Computed values

compound; space group; system; functional; remark; E_f [eV]
ordered W0.5Mo0.5S1.5Se0.5; Cm; neutral antisite Se on the S sublattice (site 2 of 3), 36-atom supercell, referenced to the pure elements; SevenNet-0 (machine-learned potential); doubtful: it includes the strain energy of another functional's geometry; 0.43
intermetallic Ca3Mg2Ag; P4/mmm; neutral antisite Mg on the Ag sublattice, 24-atom supercell, referenced to the pure elements; optB88-vdW; -; 0.66
molybdic oxide; P1; neutral missing Mo atom (site 3 of 4), supercell size: 32 atoms, chemical potential limit: Mo-rich; r²SCAN; doubtful: it includes the strain energy of another functional's geometry; 12.44
SnSSe; P6_3mc; neutral antisite Sn on the Se sublattice, 24-atom supercell, referenced to the pure elements; r²SCAN-L; doubtful: it includes the strain energy of another functional's geometry; 1.56
ikunolite (Bi4S3); -; neutral interstitial Bi, supercell size: 28 atoms, chemical potential limit: Bi-rich; HSE06+D3(BJ); doubtful: it includes the strain energy of another functional's geometry; 1.18
MgPtTe (magnesium platinum telluride); F-43m; neutral missing Mg atom, 24-atom supercell, referenced to the pure elements; LDA; doubtful: it includes the strain energy of another functional's geometry; 1.83
TaNi9Sb2 (tantalum nickel antimonide); P4/mmm; neutral missing Ni atom (site 3 of 4), 48-atom supercell, referenced to the pure elements; SevenNet-l3i5 (machine-learned potential); -; 0.42
Y5ZrSb6 (yttrium zirconium antimonide); C2/m; neutral missing Y atom (site 2 of 3), 36-atom supercell, referenced to the pure elements; PET-OMat-S (machine-learned potential); -; 3.28
intermetallic Ir7Pt; Fm-3m; neutral antisite Ir on the Pt sublattice, supercell size: 32 atoms, chemical potential limit: Ir-rich; MS-B86bl; doubtful: it includes the strain energy of another functional's geometry; -0.09
InB4PSb4; I-4; neutral interstitial Sb, 30-atom supercell, referenced to the pure elements; PBEsol; -; 4.51
Ba2TiNbO6 (barium titanium niobium oxide); Fm-3m; neutral interstitial Ti, 40-atom supercell, referenced to the pure elements; r²SCAN; -; 5.43
ordered In0.625Al0.375P0.375As0.625; Pm; neutral antisite As on the P sublattice (next to 4 In), 32-atom supercell, referenced to the pure elements; BEEF-vdW; doubtful: it includes the strain energy of another functional's geometry; 0.23